Simulation summary

| formula | system | method | remark | result |
|---|---|---|---|---|
| vapor-phase conversion of Ni(PF3)3 into NiHI(PF3)3 via HI oxidative addition | - | ωB97X-D3(BJ) | the path may end in a higher isomer of the product | change in entropy from reactants to products at 298 K and 1 bar -166.7 J/(mol K); zero-point energy difference (products minus reactants) 10.6 kJ/mol |
| V + Hf system (two neutral atoms in free space) | lowest potential curve found, separated-atom asymptote set to zero | scalar-relativistic LDA | not checked against measurements | interaction potential at an internuclear distance of 0.3 Å 9219.9 eV; interaction potential at an internuclear distance of 0.35 Å 6129.8 eV; interaction potential at an internuclear distance of 0.4 Å 4165.2 eV; interaction potential at an internuclear distance of 0.45 Å 2889.2 eV; interaction potential at an internuclear distance of 0.5 Å 2055.7 eV; interaction potential at an internuclear distance of 0.6 Å 1109.1 eV |
| SiCl3CH3* dissociation to CH3* and SiCl3* on the silicon-terminated (021) surface of C49-phase TiSi2 (a < c < b setting) | - | harmonic transition-state theory on rev-vdW-DF2 | this method missed its lab check on barriers | log10 of the forward rate coefficient in s⁻¹ at 200 °C -5.7; log10 of the forward rate coefficient in s⁻¹ at 300 °C -2.6; log10 of the forward rate coefficient in s⁻¹ at 400 °C -0.4; log10(k_rev/s⁻¹) at 300 °C, per site at unit coverages -8.3; reactive sticking coefficient at 300 °C (log10) -15.7 |
| amorphous InGaZnO4 of low density (4.75 g/cm³) | O atom (bonded to 1 In and 2 Ga; 3.62 Å from the defect) at an O vacancy (charge 0; the missing O was bonded to 3 In; nearest metals In at 1.7 Å, In at 1.9 Å, In at 2.0 Å, Zn at 3.1 Å and Zn at 3.4 Å) | LAK on r2SCAN geometries | such values missed their lab check; a learned potential made the glass | ¹⁷O quadrupolar coupling constant C_Q 5.06 MHz |
| C + Mo system (two neutral atoms in free space) | lowest unrestricted SCF solution located | scalar-relativistic ωB97M-V | unlike r2SCAN's | difference between the numbers of majority- and minority-spin electrons at 0.7 Å 0.00 |
| Er-doped anatase TiO2 with 2 Er substituting for Ti and 1 oxygen vacancy per 16 formula units | minimum-energy configuration among those sampled, fully optimized, Pm symmetry, axes as in undistorted anatase, ordered a ≤ b | LDA | not checked against measurements; the anatase cell is probably only metastable | cell length a 3.765 Å; lattice constant b 3.769 Å; cell parameter along the c axis 9.810 Å; volume per f.u. 34.81 Å^3 |
| (110) face of bare molybdenum | ordered monolayer of the thiol C6H6S (R-SH → RS* + ½ H2, R = phenyl), surface density 4.09 molecules per nm², 2 in each cell | BEEF-vdW on rev-vdW-DF2 geometries | this kind of calculation missed its lab check; such changes were mostly too negative | work function shift ΔΦ on coating -1.56 eV |
| bulk InP (F-43m) in which 3.7% of the indium sites are occupied by magnesium (impurity density 7.3×10²⁰ cm⁻³) | ordered neutral dopants, r2SCAN+rVV10 lattice parameters of the pristine host, spin-orbit coupling neglected | r2SCAN | not checked against measurements | VBM shift upon doping, with host-core alignment 0.038 eV; VBM spectral weight 99 %; Mg character at the top of the valence band 0.3 %; ΔEC on doping (host-core aligned) 0.084 eV; spectral weight PKm(k) of the conduction band edge state 97 %; Mg contribution to the conduction band minimum 0.2 % |